Computed values

At the r2SCAN meta-GGA level, the (001) surface plane of Ti₉Sn₄O₂₆ in I4₁/amd, no. 141 shows a surface energy σ of 1.21 J/m². According to r2SCAN+rVV10, SbAsTe₃ in Pnma, no. 62 has a density ρ of 6.01 g/cm³, an energy above the lowest-energy combination of other phases of 46 meV/atom and a cohesive energy (E_coh) of 2.68 eV per atom. At the r2SCAN meta-GGA level, BAsO₃ in P2₁2₁2₁, no. 19 shows a modulus of rigidity (G) of 15 GPa and a modulus of elasticity of 34 GPa. According to Meep, on r2SCAN+rVV10 with the gap of HSE06, TlLaHg₆Ti₈O₂₄ in Pm3̄, no. 200 has an efficiency η of a metalens zone (λ = 633 nm) of 78 %. At the r2SCAN+rVV10 level, RbErMgCl₆ in P312, no. 149 shows a K_0 of 19 GPa. According to r2SCAN meta-GGA, LuMn4CuBe9As10 in Cm has a total magnetic moment per atom of 0.00 μB/atom. According to r2SCAN+rVV10 with the gap of HSE06, with independent particles, LiGe₃N₄ in Aea2, no. 41 has a k_film(193 nm) of 0.90 and an index of refraction of the film at 193 nm of 2.59. According to r2SCAN meta-GGA, Na5(CN2)2(N3) in I4/mmm has a calculated electronic band gap of 3.33 eV. According to r2SCAN meta-GGA, Mg₃₀CdZnO₃₂ in P4/mmm, no. 123 has an ε_elec from r2SCAN of 3.11. At the PBEsol, an upper bound level, Bi₁₂WMo₃Te₂O₃₆ in P1, no. 1 shows a polar well depth of 10.8 meV/atom and a polarization switching barrier of 10.8 meV/atom. According to r2SCAN meta-GGA, Ba2SiAs4 in I-42d has a K_0 of 45 GPa. According to r2SCAN+rVV10, CsGeH₃ in P2₁/m, no. 11 has a modulus of rigidity (G) of 6 GPa and a modulus of elasticity of 15 GPa.